Al(CH₃)₃* → Al(CH₃)₂* + CH₃* on Mo(110) precovered with 10.7 F atoms/nm², 1.12 nm² cell
functional: optB88-vdW//rev-vdW-DF2
remark: the same calculation in rev-vdW-DF2 missed its lab check on clean surfaces' barriers; the layer has a lower arrangement that the search missed; the saddle has no imaginary mode on a rigid slab; the layer rearranges into a higher form than its reference, and a lower one may exist
apparent activation barrier, referenced to the gas-phase reactant: -1.30 eV

reaction Ru(EtCp)(dmpd)* → Ru(cyclo[C(CHCH3)CHCHCHCH])(dmpd)* + H* on Ru(0001) precovered with 0.6 dmpd per nm², 1.59 nm² cell, dmpd: 2,4-dimethylpentadienyl
functional: RPBE//rev-vdW-DF2
remark: any barrier to entering the layer is left out
apparent activation barrier, referenced to the gas-phase reactant: 1.54 eV

reaction Rh(acac)(cod)* → Rh(acac)* + cod* on Rh(111) precovered with 10.2 Si per nm², 1.57 nm² cell, acac: acetylacetonate, cod: 1,5-cyclooctadiene
functional: rev-vdW-DF2
remark: this method missed its lab check on clean surfaces' barriers; the barrier may be far too high, as the path may not begin at the reactant's lowest pose; the surface itself rearranges; only an estimate, as no saddle converged
apparent activation barrier, referenced to the gas-phase reactant: -1.93 eV